Simulation summary

When Ru₅W₄Ti (P4/mmm, No. 123) (+2.4% (001) biaxial strain, out-of-plane dimension fixed) is calculated with r²SCAN, the mean distance to the nearest neighbour is 2.726 Å, the shortest distance from W to its first shell of neighbours is 2.760 Å and the longest distance from W to its first shell of neighbours is 2.938 Å.
We ran GGA-PBE on InCsCl₂ (Cmcm, No. 63) (+1.5% shear, axes [100] and [001]) and found that its mean distance to the nearest neighbour is 3.171 Å, its shortest distance from Cl to its first shell of neighbours is 3.008 Å and its longest distance from Cl to its first shell of neighbours is 3.565 Å.
When ZnPdMn₂ (P4/mmm, No. 123) (+1% (001) biaxial strain, out-of-plane dimension fixed) is calculated with GGA-PBE, the mean distance to the nearest neighbour is 2.684 Å, the shortest distance from Mn to its first shell of neighbours is 2.680 Å and the longest distance from Mn to its first shell of neighbours is 3.196 Å.
We ran GGA-PBEsol on YBaCuFeO5 (P4mm) (+2.4% biaxial strain in the (001) plane, other dimensions held) and found that its mean distance to the nearest neighbour is 2.094 Å, its shortest distance from O to its first shell of neighbours is 1.835 Å and its longest distance from O to its first shell of neighbours is 2.010 Å.
When WZrC (P3m1, No. 156) (in the TiWC lattice) is calculated with GGA-PBEsol, the mean distance to the nearest neighbour is 2.103 Å and the mean distance from the Zr site to its 3 nearest neighbours is 2.176 Å.
When Mo₃NbS₈ (Imm2, No. 44) (-2.4% strain along the [100] axis, no transverse cell relaxation) is calculated with PBE+D3(BJ), the mean distance to the nearest neighbour is 2.397 Å, the shortest distance from Nb to its first shell of neighbours is 2.422 Å and the longest distance from Nb to its first shell of neighbours is 2.443 Å.
We ran r²SCAN on NbLiS₃ (R3c, No. 161) (-4.5% (0001) biaxial strain, out-of-plane dimension fixed) and found that its mean distance to the nearest neighbour is 2.323 Å, its shortest distance from Nb to its first shell of neighbours is 2.298 Å and its longest distance from Nb to its first shell of neighbours is 2.298 Å.
When Ni₃CoGe₂Si₂ (Pm, No. 6) (+1.6% (010) biaxial strain, out-of-plane dimension fixed) is calculated with GGA-PBE, the mean distance to the nearest neighbour is 2.336 Å, the shortest distance from Si to its first shell of neighbours is 2.288 Å and the longest distance from Si to its first shell of neighbours is 2.832 Å.
We ran GGA-PBEsol on AuCoNbLa (Amm2, No. 38) (in the LaZrCoAu lattice) and found that its mean distance to the nearest neighbour is 2.621 Å and its mean distance from the Nb site to its 7 nearest neighbours is 2.882 Å.
When defect chalcopyrite CdAl2S4 (I-4) (+2.4% biaxial strain in the (110) plane, other dimensions held) is calculated with r²SCAN, the mean distance to the nearest neighbour is 2.312 Å, the shortest distance from Al to its first shell of neighbours is 2.267 Å and the longest distance from Al to its first shell of neighbours is 2.281 Å.
We ran GGA-PBE on ZrAg₂BaTe₄ (Cmm2, No. 35) (+3% strain along the [100] axis, no transverse cell relaxation) and found that its mean distance to the nearest neighbour is 2.855 Å, its shortest distance from Zr to its first shell of neighbours is 2.733 Å and its longest distance from Zr to its first shell of neighbours is 2.784 Å.
We ran GGA-PBEsol on BiIn₃ (Fm3̄m, No. 225) (in the Li₃Bi lattice) and found that its mean distance to the nearest neighbour is 2.877 Å and its mean distance from the In site to its 8 nearest neighbours is 2.877 Å.